DFT results

formula, symmetry, theory, result
tetragonal Mg5Sc3, "I4/mmm, tetragonal", HISS, DOS near E_F (about ±0.2 eV) 0.603 states/eV per atom
tetragonal AuIn2Nb, "P4/mmm, tetragonal", DFT-LDA, DOS near E_F (about ±0.2 eV) 0.413 states/eV per atom; mean carrier speed at the Fermi energy 4.273 10⁵ m/s
hexagonal NiPRh, "P-62m, hexagonal", OFR2, DOS near E_F (about ±0.2 eV) 0.467 states/eV per atom
tetragonal BeCu2PbTe4, "I-4, tetragonal", DFT-LDA, DOS near E_F (about ±0.2 eV) 0.306 states/eV per atom